Calculated properties

MgGaAlSeSTe2 in P1, +1.5% biaxial strain in the (010) plane, other dimensions held | HLE17 | calculated band gap 2.1 eV
TaNbCo2Si2 in P-4m2 | PBEsol | highest Γ-point phonon frequency of the simulation cell 379.5 cm⁻¹ | formation energy referenced to the F-43m phases of NbCoSi and TaCoSi -0.315 meV per atom